Computed values

NaMgAsO4 (space group I-4), at 5 GPa; GGA-PBEsol; min. optical phonon freq. at Γ (imag. as negative) 145.6 cm⁻¹; ε_∞ (isotropic average) 2.579; long-wavelength refractive index n_∞ averaged over polarisation directions 1.606; optical birefringence (extraordinary minus ordinary) -0.003